When a Si DB with three O nearest neighbours near the interface of SiO2/4H-SiC, polar faces (4.6 Å into the amorphous SiO2 from interface 1, the Si face, (0001), of 4H-SiC against SiO2, total charge 0, reaction: Si• + HF → Si-F + H) is calculated with DFT-r2SCAN (remark: one path at one site in one model; the released atom ends up bonded, not free; an end point may not be fully relaxed; not checked against measurements), the formation energy of the final state from the neutral dangling bond and gas-phase HF is -3.54 eV and the reaction energy at infinite separation of reactants and products is -1.04 eV.

When intact adsorbed RuO4 on bare Ir(111) (coverage 0.98 per nm²) is calculated with r2SCAN on r2SCAN+rVV10 geometries (remark: at best metastable, as a reacted form is lower), the work function Φ of the adsorbate/substrate system is 6.07 eV.

We ran scalar-relativistic ωB97M-V on the isolated neutral Y–Cd diatomic system (lowest-energy electronic solution found, vs. two non-interacting atoms) (remark: not checked against measurements) and found that its potential energy of interaction with the atoms 0.3 Å apart is 11038.0 eV, its potential energy of interaction with the atoms 0.35 Å apart is 7563.8 eV, its potential energy of interaction with the atoms 0.4 Å apart is 5285.2 eV, its potential energy of interaction with the atoms 0.45 Å apart is 3732.2 eV, its potential energy of interaction with the atoms 0.5 Å apart is 2723.0 eV and its potential energy of interaction with the atoms 0.6 Å apart is 1563.0 eV.

We ran r2SCAN+rVV10 on a surface O atom (bonded to 3 Ga; level with the surface's top heavy atom; one of 4 alike) of bare β-Ga2O3(010) (remark: the surface is metastable, as it has a lower form) and found that its d_min(O–Ga) is 1.79 Å and its maximum O–Ga bond length is 2.13 Å.

We ran optB88-vdW//rev-vdW-DF2 on the reaction AlH3Br* → AlH3* + Br* on Mo(110) (remark: this method puts whole depositions too far uphill; a bond is so stretched that an adsorbate may be little more than its pieces) and found that its surface reaction energy ΔE, each adsorbate in its own cell is -0.36 eV.

When an N atom (in C6H18N3Zr; bonded to 2 C and Zr) of the adsorbed product of the step O-H* + Zr(NMe2)4 → O-Zr(NMe2)3* + HNMe2 on hydroxylated m-HfO2(-111) with terminal and bridging OH coverages of 2.3 and 2.3 nm⁻² (at a coverage of 0.76/nm²) is calculated with r2SCAN ΔSCF on r2SCAN+rVV10 geometries (remark: its lab check passed, but had no case like this; the product may have lower forms), the binding energy Eb of the nitrogen 1s level with respect to the vacuum level of the surface without adsorbates (calibrated to one measured line) is 402.71 eV.

When the reaction O-WF5* + H2O + H2O → O-WF4(OH)* + HF + H2O (co-reactant's ligand exchange; following O-H* + WF6 → O-WF5* + HF; the grafted W is bonded to one O of the surface) on α-cristobalite SiO2(101) with 4.9 single silanols per nm² (1.63 nm² cell) is calculated with transition-state theory on r2SCAN+rVV10 (remark: this method missed its lab check on barriers; the products lie above the transition state), the lg(k/s⁻¹), adsorbed state → TS, at 100 °C is 1.4, the lg(k/s⁻¹), adsorbed state → TS, at 200 °C is 3.5, the lg(k/s⁻¹), adsorbed state → TS, at 300 °C is 4.9 and the lg(k/s⁻¹), adsorbed state → TS, at 400 °C is 5.9.

We ran r2SCAN-D4//ωB97X-D3(BJ) on the gas-phase dissociative electron attachment e⁻ + F3NO → NF3⁻ (much stretched) + O (remark: not checked against measurements) and found that its thermochemical onset at 0 K is 1.85 eV.

When an In atom (bonded to 7 O; 3.76 Å from the defect) at an O vacancy (charge 0; the missing O was bonded to 1 In, 1 Ga and 2 Zn; nearest metals Ga at 1.5 Å, Zn at 1.7 Å, In at 2.3 Å, Zn at 2.6 Å and Zn at 3.3 Å) in a-InGaZnO4 is calculated with HSE06 on r2SCAN geometries (remark: such values missed their lab check, which had only other elements; a learned potential made the glass), the QCC C_Q for In-115 is 275 MHz.

When the gas-phase dissociative electron attachment e⁻ + CoCl(NH2) → CoCl + NH2⁻ is calculated with ωB97M-V//ωB97X-D3(BJ) (remark: not checked against measurements), the thermochemical onset at 0 K is 2.61 eV.

We ran r2SCAN+rVV10//rev-vdW-DF2 on the reaction dmpd* → CH3C(CH2)CC(CH2)CH3* + H* on Ru(10-11) (dmpd: 2,4-dimethylpentadienyl) (remark: the same calculation in rev-vdW-DF2 missed its lab check) and found that its Ea from the adsorbed reactant is 0.31 eV.

We ran HISS on iron incorporated on the silicon sublattice in β-Si3N4 (net magnetization 4 μB (q = 0), 5 μB (q = -1)) (remark: the spin is unsure; may be a broken-symmetry spin state; such values missed their lab check) and found that its emission FWHM at 0 K for electron capture in charge state 0 is 0.65 eV.

When the isolated neutral Tc–Tl diatomic system (state: lowest found, ratio: interaction energy / unscreened nuclear repulsion energy) is calculated with scalar-relativistic r2SCAN (remark: not checked against measurements; r2SCAN's free Tc atom has a configuration that isn't the lowest in CCSD(T); lacks spin-orbit coupling, which matters here), the Coulomb screening factor for atoms 1.1 Å apart is 0.00403, the Coulomb screening factor for atoms 1.2 Å apart is 0.00290, the Coulomb screening factor for atoms 1.3 Å apart is 0.00209, the Coulomb screening factor for atoms 1.4 Å apart is 0.00151, the Coulomb screening factor for atoms 1.5 Å apart is 0.00108 and the Coulomb screening factor for atoms 1.6 Å apart is 0.000756.

We ran HSE06 (partly with r2SCAN force constants) + T-matrix and Boltzmann transport on yttrium incorporated on the tin sublattice in rutile SnO2 [No. 136] (charge state -1, free-carrier scattering neglected, defect concentration 1 × 10²⁰ cm⁻³, directionally averaged) (remark: the same calculation in r2SCAN missed its lab check on dopants that give free carriers) and found that its LTC at room temperature with the defect modelled solely by its mass difference ΔM is 46.4 W m⁻¹ K⁻¹.

When a free-standing wire, 0.99 nm across and running along [100], of NbP (niobium phosphide) [No. 109] (wire stoichiometry Nb8P8, 16 atoms in the 1D unit cell, temperature 300 K, axial current flow) is calculated with DFT-r2SCAN (remark: not checked against measurements; magnetic here, unlike the bulk, perhaps spuriously), the G_ball (ΔEF = -0.2 eV) is 3.04 G₀, the G_ball (ΔEF = -0.1 eV) is 2.98 G₀, the G_ball (ΔEF = +0.1 eV) is 2.68 G₀ and the G_ball (ΔEF = +0.2 eV) is 3.89 G₀.

We ran HSE06-D3(BJ)//r2SCAN+rVV10 with a ωB97M-V cluster correction on the reaction GeH4(g) → GeH3* + H* (dissociative adsorption) at the two atoms of one dimer (bare Ge and bare Ge) on Cl/Ge(001)-(2×1), Cl-covered everywhere but the reaction site (2.56 nm² slab cell) (remark: not checked against measurements) and found that its binding energy before reaction (negative if bound) is -0.67 eV.